DFT results

PBE0-D3(BJ) predicts that the gas-phase reaction TiBr4 → TiBr3 + Br has a Ti-Br distance to the leaving ligand in the reactant of 2.311 Å, a total Wiberg-Mayer bond order to the leaving ligand of 1.12, a relaxed force constant of the bond that breaks of 223 N/m, a Bader charge on the leaving ligand in the reactant of -0.48 e and an electronic dissociation energy to unrelaxed fragments of 349 kJ/mol.